Calculated properties

monoclinic As2Se3 (P2_1/c, No. 14), Cd_As, Wyckoff 4e, CN = 3 (Se), ⟨d⟩ = 2.42 Å, μ = μ(pure element) for each species by rev-vdW-DF2 with HSE06 band edges (remark: not checked against measurements) -> ΔHf (EF = E_VBM + Eg/2) 0.10 eV, ground-state defect charge for EF − EV = Eg/2 -1 e
amorphous HfO2 with 6.7 OH per nm², band of the bend of OH bonded to Hf (one mode per cell) at the reacting site before the step O-H* + HfCl4 → O-HfCl3* + HCl, 1.2 nm² cell by GGA-PBEsol (remark: such values missed their lab check in r2SCAN+rVV10; one small patch, and a learned potential made the glass) -> harmonic vibrational wavenumber ν̃ 833 cm⁻¹
amorphous phase of In-Ga-Zn-O with 1:4:1 cation stoichiometry, O atom (neighbours Ga at 1.92 Å (which has 5 O), Ga at 1.95 Å (3 O), Zn at 2.04 Å (4 O), Ga at 2.14 Å (6 O); 2.47 Å from the defect) at an O vacancy holding two H (charge 0; as two H on metals; the missing O was bonded to 1 In, 1 Ga and 1 Zn; nearest metals Ga at 1.7 Å, Zn at 2.1 Å, In at 2.3 Å, Ga at 3.3 Å and Ga at 3.7 Å) by r2SCAN meta-GGA (remark: such values missed their lab check; a learned potential made the glass) -> C_Q (e²qQ/h) of ¹⁷O -2.29 MHz, quadrupolar asymmetry parameter ηQ 0.70
bare wurtzite ZnO(10-10), etch step *OH + *OH → *O + H2O(g) (H2O forming from OH and a neighbouring OH; once the site has reacted with 2 HF), 1.34 nm² cell by RPBE//r2SCAN+rVV10 (remark: not checked against measurements; the initial surface may have a lower form) -> reaction energy for infinitely separated products 1.79 eV, reaction energy, products adsorbed (before desorption) 0.46 eV
elementary step Zr(CH3)Cl3(ads) + H(ads) → ZrCl3(ads) + CH4(ads) on D023-ZrAl3(110) (Al termination) by rev-vdW-DF2 (remark: this method missed its lab check) -> activation barrier with respect to the separately adsorbed reactants 0.96 eV
m-ZrO2, Ta_Zr–Sr_Zr complex, charge -2, spin 1/2, about C1 symmetry, nucleus: Ta with 7 O at 1.95 to 2.27 Å, part of the defect and with the most spin by r2SCAN on HSE06 geometries -> net spin within the atom's Voronoi cell 0.573 electrons
Si (Fd-3m) with Mg on 0.781% of the Si sites (3.9×10²⁰ cm⁻³), periodic array of neutral dopants, at the undoped r2SCAN lattice, no spin-orbit coupling by LAK on r2SCAN geometries (remark: not checked against measurements) -> calculated host bandgap before doping 1.136 eV
the gas-phase ligand exchange RuF5 + TiCl4 → RuClF4 + TiCl3F by CCSD(T)//ωB97X-D3(BJ) (remark: not checked against measurements) -> reaction enthalpy ΔHr (298 K) -86.5 kJ mol⁻¹
bare Rh(111), band of the bend of CH bonded to two C and Rh (mixed with the C-C stretch of CH bonded to two C and Rh; the highest in wavenumber of 6 such; 2 modes per cell) at the reacting site before the step C5H5* + H* → CpH (earlier: CpH dissociates at a bond to H), 1.0 nm² cell by rev-vdW-DF2 (remark: not checked against measurements) -> out-of-plane IR intensity per cell 0.0 km/mol
α-cristobalite SiO2(101) with 4.9 single silanols per nm², N atom (in C8H23N4Ta; bonded to 2 C and Ta) of the adsorbed product of the step O-Ta(NMe2)4* + H → O-Ta(NMe2)3(NMeCH2)* + H2 (earlier: Ta(NMe2)5 binds at O-H and loses NMe2 as HNMe2), coverage 0.61 per nm² by r2SCAN ΔSCF on r2SCAN+rVV10 geometries (remark: not checked against measurements; the product may have lower forms) -> core-level N 1s binding-energy shift relative to N bonded to 2 C and Ta in gaseous Ta(NMe2)5, a mean over 5 such atoms 0.95 eV, ground-state (initial-state) contribution to the N 1s binding-energy shift relative to N bonded to 2 C and Ta in gaseous Ta(NMe2)5, averaged over 5 such atoms 1.79 eV, core-hole screening contribution to the nitrogen 1s shift relative to N bonded to 2 C and Ta in gaseous Ta(NMe2)5, mean of 5 such atoms -0.84 eV
reaction CuCl* → Cu* + Cl* on Al-terminated θ-CuAl2(001) precovered with 19.2 H per nm², slab cell with a surface area of 1.46 nm² by optB88-vdW//rev-vdW-DF2 (remark: this method puts whole depositions too far uphill; the surface itself rearranges) -> reaction energy for separately adsorbed reactants and products 0.02 eV
bare C54-TiSi2(001), surface Ti atom (bonded to 8 Si, and to F of the adsorbate; level with the adsorbate-free surface's top heavy atom) beside intact adsorbed SiF2, coverage 0.64 per nm² by r2SCAN+rVV10 (remark: the thin slab distorts; the surface is metastable, as it has a lower form; a bond of the surface opens) -> d_min(Ti–Si) 2.57 Å, d_max(Ti–Si) 3.01 Å, substrate–adsorbate bond distance d(Ti–F) 2.14 Å
Ti substituting for W at the (103)[010] symmetric tilt grain boundary in C11b WSi2, one solute atom per 1.00 nm² by RPBE (remark: not checked against measurements) -> segregation energy at the most stable site, relative to a substitutional site in bulk WSi2 (negative = favorable segregation) -0.28 eV
the aqueous reaction H2O2 + Hf(OH)3(OHfF3) → HfF3(OOH) + Hf(OH)4, undissociated molecules at 1 mol/L in pure water, no explicit solvent by PBE0-D3(BJ)/SMD//B3LYP-D4 (remark: checked against only a few measurements) -> ΔG_rxn at 25 °C 15.4 kJ mol⁻¹
Ag substituting for one Ti atom at a depth of 1.1 Å in Si/Ti-terminated Ti5Si3(0001) by rev-vdW-DF2 (remark: this method missed its lab check on pure metals) -> substitution energy of Ag for Ti relative to bulk Ag and bulk Ti 2.10 eV, segregation energy relative to the equivalent site 3.8 Å below the surface (negative if this site is favored) -0.02 eV
c-Si, F_i–Se_Si complex, lowest-energy configuration for each charge state by HSE06 hybrid DFT -> Ω_rel at q = 0 14.8 Å3, biaxial strain coefficient of the defect formation energy ((001) plane, tensile positive), lowest value over all orientations, charge state 0 -118 meV/%, maximum dE_f/dε over defect orientations for biaxial tensile strain in the (001) plane, charge state 0 -106 meV/%, lowest slope of formation energy vs. tensile strain among defect orientations, uniaxial stress along [110], charge 0 -113 meV/%, strain sensitivity of the defect formation energy under [110] uniaxial tensile stress, signed maximum over orientations (q = 0) 3 meV/%
h-BN monolayer, free-standing, with a 21.8° tilt grain boundary of 5- and 7-membered rings with like-atom N-N bonds, and one Y atom by HSE06+rVV10 on r2SCAN+rVV10 geometries (remark: not checked against measurements; the highest hop lies on one face, not in the crossing) -> activation energy for penetration of the sheet from its lowest-energy site 3.15 eV
single Pd atom adsorbed on clean TiN(111) with Ti as the outermost layer by transition-state theory on RPBE with rev-vdW-DF2's prefactor (remark: the same calculation in r2SCAN+rVV10 missed its lab check on barriers; the program warned about an electronic state; the slab's magnetism may be an artefact; only a scale, as the barrier is under 3 kT) -> jump rate per path along the easiest diffusion direction at 250 °C 1.2e+11 s⁻¹, jump rate per path along the easiest diffusion direction at 400 °C 2e+11 s⁻¹
fluorinated rutile SnO2(110), with 9.3 F per nm², reaction Sn* + 4 F* + 4 SiI4(g) → Sn vacancy + SnI4(g) + 4 SiFI3(g) at a top Sn atom (originally bonded to 5 O and 1 F), 1.29 nm² cell by RPBE//r2SCAN+rVV10 (remark: r2SCAN+rVV10 missed its lab check on which materials etch; sensitive to the slab's thickness) -> ΔE_rxn per atom removed (overall reaction) -1.69 eV
4H-SiC(0001), with one OH on each top Si atom, F atom (in F5W; bonded to W; accepting an H bond from O; one of 4 alike) of the adsorbed product of the step O-H* + WF6 → O-WF5* + HF, coverage 1.02 per nm² by r2SCAN on r2SCAN+rVV10 geometries (remark: an idealized termination; the product may have lower forms; less sure, as electrons probably drifted into a level that the hole pulls down) -> Bader charge of F with the core hole (hole charge included) 0.03 e, Bader electrons gained by the adsorbate upon core-hole creation (overestimates the charge transfer) 0.23
hydrogenated a-SiC containing 42 atom % H (Si40C44H60 supercell), reaction Si-H + H2S → Si-SH + H2 of one molecule with one Si-H bond, at one 1.49 Å bond picked as typical, with the attacked Si bonded to 2 H and 2 C, and the leaving H to 1 Si, with the molecule beside it, before it reacts by r2SCAN+rVV10 (remark: the glass is a bond-switching model) -> Bader effective charge of the Si being attacked 2.70 e, Bader charge q(H) of the leaving atom -0.68 e, Bader charge of the sulfur from the molecule 0.10 e, Bader effective charge of the H atom that undergoes transfer -0.03 e
HfZrO4 (Pc, No. 7), Si_Hf–N_O complex, polar orthorhombic phase, Hf and Zr in alternate (001) planes, charge +3, at a 3-fold site of O, C1 symmetry, local vibrational mode: the highest of 2 by r2SCAN meta-GGA (remark: its lab check passed, but had no case like this) -> ω_harm 964 cm⁻¹, harmonic wavenumber after ¹⁴N → ¹⁵N isotopic substitution at the defect N atom 944 cm⁻¹, ω_harm (defect ²⁸Si → ³⁰Si) 962 cm⁻¹
amorphous gallium-zinc oxide (5:1 Ga:Zn), O atom (neighbours Ga at 1.79 Å (which has 4 O), Ga at 1.93 Å (5 O), Zn at 2.00 Å (4 O)), quenched structure 8, no defects, broadening of 1 eV, energy axis shifted so the ZnO peak matches experiment by r2SCAN with half a core hole (remark: not checked against measurements; a learned potential made the glass) -> O K-edge absorption intensity at the top of peak 1 of 3 (as a cross section) 1.18 Mb, O K-edge XAS peak cross-section (peak 2 of 3) 1.22 Mb, σ_abs at the 3rd of 3 O K-edge peaks 0.65 Mb
Ga vacancy near the interface of an Al2SiO5 layer on a GaN(0001) substrate, 6.1 Å inside GaN from its Ga-polar (0001) interface with Al2SiO5 (interface 1), bonded to 4 N by HISS (remark: one site in one model; the defect moves or rebonds away from this site; the same calculation in HSE06 missed its lab check) -> Fermi level position above the GaN VBM where the stable charge state changes between +2 and 0 1.55 eV